Calculated properties

Calculations on BaVO2S (Pmm2) (+1.5% uniaxial strain along [010]) with PBEsol yield a lattice parameter along the a axis of 3.725 angstrom, a lattice parameter b of 4.560 angstrom, a cell parameter along the c axis of 4.996 angstrom, a mass density of 4.938 g/cc, a mean nearest-neighbor separation of 2.131 angstrom and a shortest center-to-vertex distance in the S coordination polyhedron of 2.360 angstrom. Calculations on RbNiCl3 (P63/mmc) ((0001) biaxial strain, ε = -3%) with PBEsol yield a lattice parameter along the a axis of 6.669 angstrom, a cell parameter along the c axis of 5.871 angstrom, a mass density of 3.679 g/cc, a mean nearest-neighbor separation of 2.555 angstrom, a shortest center-to-vertex distance in the Ni coordination polyhedron of 2.360 angstrom and a longest Ni–X distance (X = first-shell neighbor) of 2.360 angstrom. Measurements on unstrained RbNiCl3 (P63/mmc) find a = 6.95, c = 5.9 Å (298 K). Calculations on Sn3Ge5 (Pm) (at 2 GPa) with r2SCAN yield a lattice parameter along the a axis of 5.953 angstrom, a lattice parameter b of 4.208 angstrom, a cell parameter along the c axis of 16.87 angstrom, a mass density of 5.654 g/cc, a mean nearest-neighbor separation of 2.521 angstrom and a shortest center-to-vertex distance in the Sn coordination polyhedron of 2.581 angstrom. With r2SCAN, we obtain for Ge11C (P3m1) ((0001) biaxial strain, ε = +1.6%) a lattice parameter along the a axis of 3.970 angstrom, a cell parameter along the c axis of 19.03 angstrom, a mass density of 5.183 g/cc, a mean nearest-neighbor separation of 2.359 angstrom, a shortest center-to-vertex distance in the C coordination polyhedron of 1.987 angstrom and a longest C–X distance (X = first-shell neighbor) of 1.987 angstrom.